DFT results

Within constrained RPA (on r²SCAN's bands without spin), MgRu2O6 (P42/mnm) (bands: r2scan) is found to have a partially screened Coulomb interaction U of the frontier d bands (cRPA) of 2.2 eV, a J$_{H}$ (cRPA, frontier d bands) of 0.25 eV, a U/W (cRPA, frontier d bands) of 0.78 and a ratio (cost of electron transfer between two ions)/(orbital broadening by hopping) of 0.90.